First-principles data

Formula & Case & Theory & Remark & Energy relative to 0.5 perovskite BaTiO3 + 0.5 perovskite NdAlO3 [meV per formula unit] \\
\hline
(Nd, Al) co-substituted perovskite BaTiO$_3$ (4 Nd on Ba sites and 4 Al on Ti sites per 8 formula units) & one quasi-random cell, stress-free & LDA & not checked against measurements & 221.2 \\